First-principles data

33R-silicon carbide, +3% biaxial strain in the (0001) plane; DD-RSH-CAM (remark: doubtful: the result may have an error that comes from the set-up or the analysis); calculated smallest direct gap 5.242 eV; vs experiment: unstrained SiC (cubic, F-43m): smallest direct gap = 6.0 eV (300 K)